Simulation summary

compound	case	method	remark	shift of the vacuum level from the unmodified surface, relative to the potential deep in the slab [eV]
tetragonal SrTiO3(001), SrO-ended, hydroxylated and restructured, bearing OH bridged between two Sr as well as lattice OH, with 1.7 HF nm⁻² adsorbed	1.21 nm² cell	rev-vdW-DF2//r2SCAN+rVV10	-	0.71
(10-10) surface of GaN, capped with one NH2 per top-layer Ga and one H per top-layer N, after uptake of 6.1 HCl per nm²	0.99 nm² cell	r2SCAN+rVV10	-	1.14
initially bare Ge(100), with buckled dimers (p(2×2)), after adsorbing 9.4 I per nm²	1.28 nm² cell	rev-vdW-DF2//r2SCAN+rVV10	a rebuilt layer, which a real surface needn't reach; r2SCAN+rVV10 missed its lab check on level shifts	1.02